The (110) surface plane of Cd<sub>2</sub>BeO<sub>3</sub> (space group #36) (5.0 Å film) was studied in HSE06, where its CBM depth below vacuum equals 3.64 eV. Within PBEsol, the (001) surface plane of PbTe<sub>2</sub> (space group #205) (15.3 Å film) is found to have a CBM depth below vacuum of 3.83 eV. Within N12, the (110) surface plane of ordered Sr<sub>0.8</sub>Ca<sub>0.2</sub>Te (space group #139) (6.6 Å film) is found to have a CBM depth below vacuum of 2.33 eV. A thin film exposing the (100) face of VGdO<sub>4</sub> (about 7 Å thick, with Se for the outermost O) was studied in HSE06, where its CBM depth below vacuum equals 4.33 eV. A two-dimensional (2D) nanosheet of SnZrS<sub>4</sub> was studied in r2SCAN, where its CBM depth below vacuum equals 6.27 eV. Within LDA, the (100) surface of stannite Ag2CdGeSe4 (space group I-42m) (8.8 Å film) is found to have a CBM depth below vacuum of 5.13 eV. Within PBEsol, tellurium at the selenium position (TeSe) in a sheet of AgScP<sub>2</sub>Se<sub>6</sub> (1 in 18) is found to have a CBM depth below vacuum of 4.05 eV. The (100) surface of Ga5P3As2 (space group C2) (17.5 Å film) was studied in PBEsol, where its CBM depth below vacuum equals 3.95 eV. The (111) surface of vacancy-ordered double perovskite Rb2HfCl6 (space group Fm-3m) (11.7 Å film) was studied in TM, where its CBM depth below vacuum equals 2.66 eV. Within HSE06, the (11-20) surface of BaCdOS (space group P63mc) (8.3 Å film) is found to have a CBM depth below vacuum of 2.04 eV. Within r2SCAN+D3(BJ), the (100) surface of YCuBi2 (space group P4/nmm) (4.5 Å film) is found to have a CBM depth below vacuum of 3.98 eV. Within LDA, the (100) surface plane of MgRb<sub>2</sub>HF<sub>3</sub> (space group #71) (10.1 Å film) is found to have a CBM depth below vacuum of 1.06 eV.